Formula  Space group  Functional  Hole effective mass mh* at 12° from [010] [m0]  Effective mass of holes in a direction inclined at 11° to [11−1] [m0]  Effective mass of holes in a direction inclined at 19° to [1−11] [m0]
RbNaCuBr4  P-1  r²SCAN+rVV10  5.2  22  35